Computed values

S3 Sb2 Si2 Te3 (space group No. 1); rev-vdW-DF2; median energy of the optical transitions: 2.742 eV; energy of mixing from SiSbTe3 and SiSbS3 in the R-3 structure: 19.84 meV/atom; hole mass (harmonic mean over directions): 0.648 m_e
LiGaSe2 (space group I-42d); HSE06; median energy of the optical transitions: 6.801 eV